compound  space group  case  theory  remark  formation energy above that of the most favorable S site, at the Co-rich extreme where the formation energy of a native defect falls to zero [eV]  formation energy above that of the most favorable S site, at the Si-rich extreme where the formation energy of a native defect falls to zero [eV]  defect formation energy relative to the lowest-energy S site, with chemical potentials halfway between their extremes [eV]
CoSi$_{2}$  Fm-3m  S$_{\mathrm{i}}$  RPBE  not checked against measurements  2.71  2.95  2.49